Task: estimate the r2SCAN+U result for Li2Co(SO4)2 (space group P21/c, monoclinic).
Answer: ⟨μ_spin(Co)⟩ including induced moments 3 μB

Q: What does r2SCAN+rVV10 give for Ba2SrIn2As4 (space group C2/m, monoclinic)?
A: The C44 is 14.5 GPa, the C55 is 21.0 GPa, the C66 is 28.1 GPa, the C15 is -0.9 GPa, the C25 is -3.5 GPa and the C35 is 5.0 GPa.

Task: estimate the r2SCAN result for Mn2TiGa (space group Fm-3m, cubic).
Answer: 400–700 nm absorption cross section per volume of a sphere in water in the small-particle limit 18 μm²/μm³ and 700–1350 nm absorption cross section per volume of a sphere in water in the small-particle limit 6.0 μm²/μm³

Task: estimate the r2SCAN+rVV10 result for C8H4N4O2Pb (space group C2221, orthorhombic).
Answer: splitting of the top two valence bands 0.00 eV

Q: What does r2SCAN give for MgAg2Cd (space group Fm-3m, cubic)?
A: The shortest Ag–Cd bond length is 2.88 angstrom and the shortest Mg–Ag bond length is 2.88 angstrom.

Task: estimate the r2SCAN result for SrNiIrGe2 (space group I-4m2, tetragonal).
Answer: DOS at E_F 0.42 per eV per atom

Task: estimate the r2SCAN result for Lu(CH3ON)2(HCO2)3 (space group C2, monoclinic).
Answer: C11 81.6 GPa, C12 33.3 GPa, C13 31.3 GPa, C22 47.3 GPa, C23 27.1 GPa and C33 70.4 GPa

Q: What does r2SCAN shifted to the HSE06 gap give for K6Ti2O7 (space group P21/c)?
A: The n(0) is 1.67, the high-frequency dielectric constant is 2.80, the n at 589 nm is 1.70, the Δn (long-wavelength limit) is 0.037, the optical anisotropy Δn (589 nm) is 0.040 and the Abbe's number is 35.

Q: What does r2SCAN give for LaPd2SbAs (space group P4/nmm, tetragonal)?
A: The number of electrons in occupied 5d states per La atom is 2.1, the La 5d-band center vs. E_F (occupied states) is -2.66 eV, the number of electrons in occupied 4f states per La atom is 0.2, the La 4f-band center vs. E_F (occupied states) is -1.86 eV, the number of electrons in occupied 4d states per Pd atom is 9.3 and the Pd 4d-band center vs. E_F (occupied states) is -3.58 eV.

Q: What does HSE06 give for SnV2Cl6 (space group C2/m, monoclinic)?
A: The theoretical lowest direct bandgap is 3.10 eV and the theoretical band gap including spin-orbit coupling is 2.89 eV.

Q: What does r2SCAN give for Cu2MnSiS4 (space group I-42m)?
A: The volume is 18.4 Å³ per atom.

Q: What does r2SCAN give for RuRh2Ga4 (space group I4/mmm, tetragonal)?
A: The number of electrons in occupied 4p states per Ga atom is 2.0 and the Ga 4p-band center vs. E_F (occupied states) is -4.42 eV.